- Ga4In3Sn [Pmmn, No. 59]: DFT-r2SCAN electrons per atom (filled shells, In 5s) 1.2, band centre from the Fermi level (filled shells, In 5s) -4.79 eV, electrons per atom (filled shells, In 5p) 1.7, band centre from the Fermi level (filled shells, In 5p) -3.76 eV, electrons per atom (filled shells, Ga 4s) 1.2, band centre from the Fermi level (filled shells, Ga 4s) -5.78 eV
- NpO6Rb2Tl [I4/mmm, No. 139]: DFT-r2SCAN electrons per atom (filled shells, Rb 4p) 5.9, band centre from the valence band top (filled shells, Rb 4p) -8.83 eV, electrons per atom (filled shells, Tl 6s) 0.9, band centre from the valence band top (filled shells, Tl 6s) -5.01 eV, electrons per atom (filled shells, Tl 6p) 0.7, band centre from the valence band top (filled shells, Tl 6p) -2.96 eV
- AlCaInLa [F-43m, No. 216]: DFT-r2SCAN electrons per atom (filled shells, La 5d) 2.4, band centre from the Fermi level (filled shells, La 5d) -2.08 eV, electrons per atom (filled shells, La 4f) 0.2, band centre from the Fermi level (filled shells, La 4f) -0.84 eV, electrons per atom (filled shells, In 5s) 1.3, band centre from the Fermi level (filled shells, In 5s) -5.49 eV
- Ba2InO6U [I4/m, No. 87]: r2SCAN+U electrons per atom (filled shells, U 6d) 1.7, band centre from the valence band top (filled shells, U 6d) -3.76 eV, electrons per atom (filled shells, U 5f) 2.6, band centre from the valence band top (filled shells, U 5f) -1.60 eV, electrons per atom (filled shells, O 2p) 4.9, band centre from the valence band top (filled shells, O 2p) -2.80 eV
- AgMgSr [Pnma, No. 62]: DFT-r2SCAN electrons per atom (filled shells, Ag 4d) 9.9, band centre from the Fermi level (filled shells, Ag 4d) -5.08 eV
- FeN4SrTa2 [Cmcm, No. 63]: DFT-r2SCAN electrons per atom (filled shells, Fe 3d) 6.5, band centre from the Fermi level (filled shells, Fe 3d) -3.05 eV, electrons per atom (filled shells, Ta 5d) 3.0, band centre from the Fermi level (filled shells, Ta 5d) -4.79 eV, electrons per atom (filled shells, N 2p) 4.3, band centre from the Fermi level (filled shells, N 2p) -5.17 eV
- LaOSbSe2 [P4/nmm, No. 129]: r2SCAN+rVV10 electrons per atom (filled shells, Sb 5p) 2.2, band centre from the Fermi level (filled shells, Sb 5p) -3.82 eV, electrons per atom (filled shells, O 2p) 4.7, band centre from the Fermi level (filled shells, O 2p) -3.18 eV, electrons per atom (filled shells, Se 4p) 4.5, band centre from the Fermi level (filled shells, Se 4p) -2.65 eV
- Ca2Sn3 [P4/mbm, No. 127]: DFT-r2SCAN electrons per atom (filled shells, Sn 5s) 1.6, band centre from the Fermi level (filled shells, Sn 5s) -7.06 eV, electrons per atom (filled shells, Sn 5p) 3.2, band centre from the Fermi level (filled shells, Sn 5p) -2.27 eV
- Ga3IrNiRhTi3 [P-6, No. 174]: DFT-r2SCAN electrons per atom (filled shells, Ir 5d) 7.9, band centre from the Fermi level (filled shells, Ir 5d) -3.52 eV, electrons per atom (filled shells, Ga 4s) 1.2, band centre from the Fermi level (filled shells, Ga 4s) -7.11 eV, electrons per atom (filled shells, Ga 4p) 2.5, band centre from the Fermi level (filled shells, Ga 4p) -3.33 eV
- ZnMnGa4S8 [C2]: DFT-r2SCAN electrons per atom (filled shells, Ga 4p) 1.7, electrons per atom (filled shells, S 3p) 4.7, band centre from the valence band top (filled shells, S 3p) -2.53 eV
- Br6ISV3 [Cm, No. 8]: r2SCAN+U+rVV10 electrons per atom (filled shells, Br 4p) 5.4, band centre from the valence band top (filled shells, Br 4p) -2.47 eV
- AgP15 [P-1, No. 2]: r2SCAN+rVV10 electrons per atom (filled shells, Ag 4d) 9.8, band centre from the valence band top (filled shells, Ag 4d) -4.13 eV, electrons per atom (filled shells, P 3p) 3.3, band centre from the valence band top (filled shells, P 3p) -4.24 eV